DFT results

Within r²SCAN, a free-standing 0.71 nm thick (0001) film of WC [#187] (thickness 5 atomic layers, two W-terminated surfaces, T = 300 K, I ∥ [11-20]) (remark: not checked against measurements) is found to have a width-normalised ballistic conductance for a chemical potential shift of -0.2 eV of 5.51 G₀/nm, a width-normalised ballistic conductance for a chemical potential shift of -0.1 eV of 5.03 G₀/nm, a width-normalised ballistic conductance for a chemical potential shift of +0.1 eV of 4.21 G₀/nm and a width-normalised ballistic conductance for a chemical potential shift of +0.2 eV of 3.64 G₀/nm. Within PBEsol on rescaled r2SCAN geometries, a free-standing 0.48 nm thick (111) film of Nb [#229] (at 300 K, for charge transport in the [1-21] direction in a slab of 5 atomic planes) (remark: not checked against measurements) is found to have a width-normalised Sharvin conductance GSh/W of 4.05 G₀/nm, a ballistic Landauer conductance per cross-sectional area G/A of 0.661 ×10¹⁵ S/m², a ballistic conductance per area normalized to the bulk value of 0.344 and a σ/σ_bulk in the constant relaxation time approximation with τ = τ_bulk of 0.196. A free-standing 1.9 nm thick (110) film of RuAl [#221] (9 atomic planes, ordered array of 7.9 F adatoms per nm² on the upper surface, at 300 K, current flow in the [001] direction) was studied in r²SCAN (remark: not checked against measurements), where its width-normalised ballistic conductance for a chemical potential shift of -0.2 eV equals 28.7 G₀/nm, its width-normalised ballistic conductance for a chemical potential shift of -0.1 eV equals 28.0 G₀/nm, its width-normalised ballistic conductance for a chemical potential shift of +0.1 eV equals 26.7 G₀/nm and its width-normalised ballistic conductance for a chemical potential shift of +0.2 eV equals 23.6 G₀/nm. Within RPBE on rescaled r2SCAN geometries, a free-standing 3.05 nm thick (10-10) film of Ru [#194] (26 atomic layers, both surfaces Ru-terminated and cleaved 0.78 Å above the next layer, T = 300 K, transport along [0001]) (remark: not checked against measurements; functionals differ widely on its moments) is found to have a width-normalised ballistic conductance for a chemical potential shift of -0.2 eV of 49.8 G₀/nm, a width-normalised ballistic conductance for a chemical potential shift of -0.1 eV of 47.9 G₀/nm, a width-normalised ballistic conductance for a chemical potential shift of +0.1 eV of 44.9 G₀/nm and a width-normalised ballistic conductance for a chemical potential shift of +0.2 eV of 46.8 G₀/nm. Within PBEsol on rescaled r2SCAN geometries, a free-standing 3.06 nm thick (001) film of NiSi [#62] (44-atomic-layer slab, both surfaces Si-terminated, unrelaxed spacing of 0.59 Å to the subsurface Ni layer, T = 300 K, transport along [010]) (remark: not checked against measurements; a slightly lower magnetic state may exist) is found to have a width-normalised ballistic conductance for a chemical potential shift of -0.2 eV of 19.0 G₀/nm, a width-normalised ballistic conductance for a chemical potential shift of -0.1 eV of 20.1 G₀/nm, a width-normalised ballistic conductance for a chemical potential shift of +0.1 eV of 20.5 G₀/nm and a width-normalised ballistic conductance for a chemical potential shift of +0.2 eV of 20.7 G₀/nm. Within r2SCAN on rescaled PBEsol geometries, a free-standing 1.78 nm thick (0001) film of Co [#194] (at 300 K, for charge transport in the [1-100] direction in a slab of 9 atomic planes) (remark: not checked against measurements) is found to have a width-normalised Sharvin conductance GSh/W of 24.6 G₀/nm, a ballistic Landauer conductance per cross-sectional area G/A of 1.06 ×10¹⁵ S/m², a ballistic conductance per area normalized to the bulk value of 1.03, a σ/σ_bulk in the constant relaxation time approximation with τ = τ_bulk of 1.07 and a G↑/(G↑ + G↓) in the ballistic limit (↑ = majority spin) of 49 %. A free-standing 0.73 nm thick (100) film of RuSi [#221] (thickness 5 atomic layers, two Si-terminated surfaces, T = 300 K, I ∥ [011]) was studied in PBEsol on rescaled r2SCAN geometries (remark: not checked against measurements), where its width-normalised ballistic conductance for a chemical potential shift of -0.2 eV equals 7.94 G₀/nm, its width-normalised ballistic conductance for a chemical potential shift of -0.1 eV equals 8.56 G₀/nm, its width-normalised ballistic conductance for a chemical potential shift of +0.1 eV equals 7.85 G₀/nm and its width-normalised ballistic conductance for a chemical potential shift of +0.2 eV equals 7.49 G₀/nm. A free-standing 0.63 nm thick (100) film of Mo [#229] (4 atomic planes, ordered array of 10.1 H adatoms per nm² on the upper surface, at 300 K, current flow in the [011] direction) was studied in r²SCAN (remark: not checked against measurements), where its width-normalised ballistic conductance for a chemical potential shift of -0.2 eV equals 9.31 G₀/nm, its width-normalised ballistic conductance for a chemical potential shift of -0.1 eV equals 8.80 G₀/nm, its width-normalised ballistic conductance for a chemical potential shift of +0.1 eV equals 7.82 G₀/nm and its width-normalised ballistic conductance for a chemical potential shift of +0.2 eV equals 7.18 G₀/nm. Within PBEsol on rescaled r2SCAN geometries, a free-standing 0.59 nm thick (101) film of WSi2 [#139] (6-atomic-layer slab, both surfaces Si-terminated, unrelaxed spacing of 0.99 Å to the subsurface W layer, T = 300 K, transport along [010]) (remark: not checked against measurements) is found to have a width-normalised Sharvin conductance GSh/W of 6.81 G₀/nm, a ballistic Landauer conductance per cross-sectional area G/A of 0.888 ×10¹⁵ S/m², a ballistic conductance per area normalized to the bulk value of 6.54 and a σ/σ_bulk in the constant relaxation time approximation with τ = τ_bulk of 3.43. A free-standing 0.68 nm thick (110) film of Ir [#225] (5 atomic planes, ordered array of 9.5 N adatoms per nm² on the upper surface, at 300 K, current flow in the [001] direction) was studied in PBEsol on rescaled r2SCAN geometries (remark: not checked against measurements), where its width-normalised Sharvin conductance GSh/W equals 9.18 G₀/nm, its ballistic Landauer conductance per cross-sectional area G/A equals 1.05 ×10¹⁵ S/m², its ballistic conductance per area normalized to the bulk value equals 0.510 and its σ/σ_bulk in the constant relaxation time approximation with τ = τ_bulk equals 0.188. Within RPBE on rescaled r2SCAN geometries, a free-standing 1.15 nm thick (111) film of Al [#225] (5 atomic planes, ordered array of 7.3 H adatoms per nm² on the upper surface, at 300 K, current flow in the [10-1] direction) (remark: not checked against measurements) is found to have a width-normalised Sharvin conductance GSh/W of 15.4 G₀/nm, a ballistic Landauer conductance per cross-sectional area G/A of 1.02 ×10¹⁵ S/m², a ballistic conductance per area normalized to the bulk value of 0.706, a σ/σ_bulk in the constant relaxation time approximation with τ = τ_bulk of 0.468 and a fraction of the adsorbate-free film's ballistic conductance along the same lattice direction of 0.761. A free-standing 3.07 nm thick (111) film of CoSi2 [#225] (atomic layers: 30, termination: Si on Co (both surfaces), as-cut outer layer spacing: 0.77 Å, adsorbate: F (ordered, top surface), coverage: 8.2 atoms/nm², temperature: 300 K, current direction: [10-1]) was studied in r²SCAN (remark: not checked against measurements), where its width-normalised Sharvin conductance GSh/W equals 27.8 G₀/nm, its ballistic Landauer conductance per cross-sectional area G/A equals 0.703 ×10¹⁵ S/m², its ballistic conductance per area normalized to the bulk value equals 0.880, its σ/σ_bulk in the constant relaxation time approximation with τ = τ_bulk equals 0.721 and its fraction of the adsorbate-free film's ballistic conductance along the same lattice direction equals 0.929. A free-standing 0.19 nm thick (0001) film of Pd2Si [#189] (1 atomic layer, both faces Pd/Si-terminated and cut 1.75 Å above the next Pd/Si layer, 300 K, current along [11-20]) was studied in RPBE on rescaled r2SCAN geometries (remark: not checked against measurements), where its width-normalised Sharvin conductance GSh/W equals 2.82 G₀/nm, its ballistic Landauer conductance per cross-sectional area G/A equals 1.11 ×10¹⁵ S/m², its ballistic conductance per area normalized to the bulk value equals 3.09 and its σ/σ_bulk in the constant relaxation time approximation with τ = τ_bulk equals 3.29. Within PBEsol on rescaled r2SCAN geometries, a free-standing 1.43 nm thick (0001) film of MoP [#187] (thickness 9 atomic layers, two Mo-terminated surfaces, T = 300 K, I ∥ [11-20]) (remark: not checked against measurements) is found to have a width-normalised ballistic conductance for a chemical potential shift of -0.2 eV of 13.7 G₀/nm, a width-normalised ballistic conductance for a chemical potential shift of -0.1 eV of 12.5 G₀/nm, a width-normalised ballistic conductance for a chemical potential shift of +0.1 eV of 10.6 G₀/nm and a width-normalised ballistic conductance for a chemical potential shift of +0.2 eV of 11.0 G₀/nm. A free-standing 1.74 nm thick (110) film of Ag [#225] (at 300 K, for charge transport in the [001] direction in a slab of 12 atomic planes) was studied in r²SCAN (remark: not checked against measurements), where its width-normalised Sharvin conductance GSh/W equals 17.4 G₀/nm, its ballistic Landauer conductance per cross-sectional area G/A equals 0.776 ×10¹⁵ S/m², its ballistic conductance per area normalized to the bulk value equals 0.906 and its σ/σ_bulk in the constant relaxation time approximation with τ = τ_bulk equals 0.752. A free-standing 0.53 nm thick (001) film of TiSi2 [#63] (at 300 K, for charge transport in the [1-10] direction in a slab of 3 atomic planes) was studied in r²SCAN (remark: not checked against measurements), where its width-normalised ballistic conductance for a chemical potential shift of -0.2 eV equals 4.67 G₀/nm, its width-normalised ballistic conductance for a chemical potential shift of -0.1 eV equals 4.54 G₀/nm, its width-normalised ballistic conductance for a chemical potential shift of +0.1 eV equals 4.62 G₀/nm and its width-normalised ballistic conductance for a chemical potential shift of +0.2 eV equals 4.80 G₀/nm. A free-standing 1.39 nm thick (110) film of Cu [#225] (at 300 K, for charge transport in the [1-10] direction in a slab of 11 atomic planes) was studied in PBEsol on rescaled r2SCAN geometries (remark: not checked against measurements), where its width-normalised ballistic conductance for a chemical potential shift of -0.2 eV equals 20.8 G₀/nm, its width-normalised ballistic conductance for a chemical potential shift of -0.1 eV equals 21.2 G₀/nm, its width-normalised ballistic conductance for a chemical potential shift of +0.1 eV equals 21.5 G₀/nm and its width-normalised ballistic conductance for a chemical potential shift of +0.2 eV equals 22.1 G₀/nm. Within r²SCAN, a free-standing 1.81 nm thick (110) film of MoSi2 [I4/mmm] (8 atomic layers, 300 K, current along [1-1-1]) (remark: not checked against measurements) is found to have a width-normalised ballistic conductance for a chemical potential shift of -0.2 eV of 4.87 G₀/nm, a width-normalised ballistic conductance for a chemical potential shift of -0.1 eV of 4.40 G₀/nm, a width-normalised ballistic conductance for a chemical potential shift of +0.1 eV of 6.96 G₀/nm and a width-normalised ballistic conductance for a chemical potential shift of +0.2 eV of 6.80 G₀/nm. Within PBEsol + non-self-consistent spin-orbit coupling on rescaled r2SCAN geometries, a free-standing 1.1 nm thick (11-20) film of Os [#194] (at 300 K, for charge transport in the [1-100] direction in a slab of 8 atomic planes) (remark: not checked against measurements; the relaxation wasn't fully converged; functionals differ widely on its moments) is found to have a width-normalised ballistic conductance for a chemical potential shift of -0.2 eV of 7.59 G₀/nm, a width-normalised ballistic conductance for a chemical potential shift of -0.1 eV of 7.01 G₀/nm, a width-normalised ballistic conductance for a chemical potential shift of +0.1 eV of 7.58 G₀/nm and a width-normalised ballistic conductance for a chemical potential shift of +0.2 eV of 7.03 G₀/nm. A free-standing 0.5 nm thick (100) film of NbP [I41md] (3 atomic layers, 300 K, current along [010]) was studied in PBEsol on rescaled r2SCAN geometries (remark: not checked against measurements; functionals differ widely on its moments), where its width-normalised ballistic conductance for a chemical potential shift of -0.2 eV equals 3.25 G₀/nm, its width-normalised ballistic conductance for a chemical potential shift of -0.1 eV equals 2.59 G₀/nm, its width-normalised ballistic conductance for a chemical potential shift of +0.1 eV equals 4.18 G₀/nm and its width-normalised ballistic conductance for a chemical potential shift of +0.2 eV equals 3.94 G₀/nm. A free-standing 0.76 nm thick (10-10) film of TaN [#187] (asymmetric slab of 6 atomic layers, Ta-terminated top surface, T = 300 K, transport along [1-210]) was studied in PBEsol + non-self-consistent spin-orbit coupling on rescaled r2SCAN geometries (remark: not checked against measurements), where its width-normalised Sharvin conductance GSh/W equals 6.23 G₀/nm, its ballistic Landauer conductance per cross-sectional area G/A equals 0.635 ×10¹⁵ S/m², its ballistic conductance per area normalized to the bulk value equals 33.5 and its σ/σ_bulk in the constant relaxation time approximation with τ = τ_bulk equals 38.2. A free-standing 1.02 nm thick (100) film of Al3Sc [Pm-3m] (5 atomic layers, both faces Al-terminated, with 6 N atoms/nm² adsorbed in an ordered layer on the top face, 300 K, current along [011]) was studied in RPBE on rescaled r2SCAN geometries (remark: not checked against measurements), where its width-normalised Sharvin conductance GSh/W equals 5.40 G₀/nm, its ballistic Landauer conductance per cross-sectional area G/A equals 0.405 ×10¹⁵ S/m², its ballistic conductance per area normalized to the bulk value equals 0.721, its σ/σ_bulk in the constant relaxation time approximation with τ = τ_bulk equals 0.532 and its fraction of the adsorbate-free film's ballistic conductance along the same lattice direction equals 0.750. Within RPBE on rescaled r2SCAN geometries, a free-standing 0.49 nm thick (100) film of Ni2Si [#62] ([001] transport at 300 K, 12-atomic-layer slab with two Ni-terminated surfaces, each cleaved 0.63 Å above the underlying Ni layer) (remark: not checked against measurements) is found to have a width-normalised Sharvin conductance GSh/W of 5.06 G₀/nm, a ballistic Landauer conductance per cross-sectional area G/A of 0.780 ×10¹⁵ S/m², a ballistic conductance per area normalized to the bulk value of 1.32 and a σ/σ_bulk in the constant relaxation time approximation with τ = τ_bulk of 1.05. Within PBEsol + non-self-consistent spin-orbit coupling on rescaled r2SCAN geometries, a free-standing 1.83 nm thick (111) film of W [Im-3m] (20 atomic layers, 300 K, current along [1-21]) (remark: not checked against measurements) is found to have a width-normalised ballistic conductance for a chemical potential shift of -0.2 eV of 9.68 G₀/nm, a width-normalised ballistic conductance for a chemical potential shift of -0.1 eV of 9.74 G₀/nm, a width-normalised ballistic conductance for a chemical potential shift of +0.1 eV of 6.93 G₀/nm and a width-normalised ballistic conductance for a chemical potential shift of +0.2 eV of 6.50 G₀/nm. Within PBEsol + non-self-consistent spin-orbit coupling on rescaled r2SCAN geometries, a free-standing 1.69 nm thick (111) film of PtAl [#198] (thickness: 24 atomic layers, surfaces: nonequivalent, top termination: Pt, cut 0.87 Å above the next Al layer, temperature: 300 K, current direction: [1-21]) (remark: not checked against measurements) is found to have a width-normalised Sharvin conductance GSh/W of 3.92 G₀/nm, a ballistic Landauer conductance per cross-sectional area G/A of 0.180 ×10¹⁵ S/m², a ballistic conductance per area normalized to the bulk value of 0.895 and a σ/σ_bulk in the constant relaxation time approximation with τ = τ_bulk of 0.493. A free-standing 0.44 nm thick (110) film of Au [#225] (at 300 K, for charge transport in the [001] direction in a slab of 3 atomic planes) was studied in RPBE on rescaled r2SCAN geometries (remark: not checked against measurements), where its width-normalised Sharvin conductance GSh/W equals 4.94 G₀/nm, its ballistic Landauer conductance per cross-sectional area G/A equals 0.860 ×10¹⁵ S/m², its ballistic conductance per area normalized to the bulk value equals 1.03 and its σ/σ_bulk in the constant relaxation time approximation with τ = τ_bulk equals 0.803. Within RPBE on rescaled PBEsol geometries, a free-standing 0.8 nm thick (110) film of CoAl [#221] (4 atomic planes, ordered array of 8.9 F adatoms per nm² on the upper surface, at 300 K, current flow in the [001] direction) (remark: not checked against measurements) is found to have a width-normalised ballistic conductance for a chemical potential shift of -0.2 eV of 10.5 G₀/nm, a width-normalised ballistic conductance for a chemical potential shift of -0.1 eV of 9.97 G₀/nm, a width-normalised ballistic conductance for a chemical potential shift of +0.1 eV of 7.51 G₀/nm and a width-normalised ballistic conductance for a chemical potential shift of +0.2 eV of 6.35 G₀/nm. Within PBEsol on rescaled r2SCAN geometries, a free-standing 0.65 nm thick (100) film of TiSi [Pnma] (8 atomic layers, both faces Ti-terminated and cut 0.86 Å above the next Si layer, 300 K, current along [001]) (remark: not checked against measurements; very sensitive to the Fermi level) is found to have a width-normalised ballistic conductance for a chemical potential shift of -0.2 eV of 4.24 G₀/nm, a width-normalised ballistic conductance for a chemical potential shift of -0.1 eV of 1.45 G₀/nm, a width-normalised ballistic conductance for a chemical potential shift of +0.1 eV of 3.38 G₀/nm and a width-normalised ballistic conductance for a chemical potential shift of +0.2 eV of 5.05 G₀/nm. Within PBEsol on rescaled r2SCAN geometries, a free-standing 3.11 nm thick (111) film of NiSi2 [Fm-3m] (30 atomic layers, both faces Si-terminated and cut 0.78 Å above the next Ni layer, 300 K, current along [10-1]) (remark: not checked against measurements) is found to have a width-normalised Sharvin conductance GSh/W of 19.2 G₀/nm, a ballistic Landauer conductance per cross-sectional area G/A of 0.477 ×10¹⁵ S/m², a ballistic conductance per area normalized to the bulk value of 0.817 and a σ/σ_bulk in the constant relaxation time approximation with τ = τ_bulk of 0.660. A free-standing 1.15 nm thick (111) film of Ta [#229] (at 300 K, for charge transport in the [10-1] direction in a slab of 12 atomic planes) was studied in PBEsol on rescaled r2SCAN geometries (remark: not checked against measurements; functionals differ widely on its moments), where its width-normalised ballistic conductance for a chemical potential shift of -0.2 eV equals 10.8 G₀/nm, its width-normalised ballistic conductance for a chemical potential shift of -0.1 eV equals 9.04 G₀/nm, its width-normalised ballistic conductance for a chemical potential shift of +0.1 eV equals 7.07 G₀/nm and its width-normalised ballistic conductance for a chemical potential shift of +0.2 eV equals 7.28 G₀/nm. A free-standing 1.21 nm thick (110) film of Rh [#225] (at 300 K, for charge transport in the [1-10] direction in a slab of 9 atomic planes) was studied in r²SCAN (remark: not checked against measurements; magnetic here, unlike the bulk, perhaps spuriously; functionals differ widely on its moments), where its width-normalised ballistic conductance for a chemical potential shift of -0.2 eV equals 26.3 G₀/nm, its width-normalised ballistic conductance for a chemical potential shift of -0.1 eV equals 26.4 G₀/nm, its width-normalised ballistic conductance for a chemical potential shift of +0.1 eV equals 26.6 G₀/nm and its width-normalised ballistic conductance for a chemical potential shift of +0.2 eV equals 27.9 G₀/nm. A free-standing 1.02 nm thick (001) film of TiAl [#123] (indices of the four-atom cell, 5 atomic layers, both faces Al-terminated, 300 K, current along [1-10]) was studied in RPBE on rescaled r2SCAN geometries (remark: not checked against measurements), where its width-normalised ballistic conductance for a chemical potential shift of -0.2 eV equals 10.9 G₀/nm, its width-normalised ballistic conductance for a chemical potential shift of -0.1 eV equals 10.8 G₀/nm, its width-normalised ballistic conductance for a chemical potential shift of +0.1 eV equals 5.93 G₀/nm and its width-normalised ballistic conductance for a chemical potential shift of +0.2 eV equals 4.17 G₀/nm.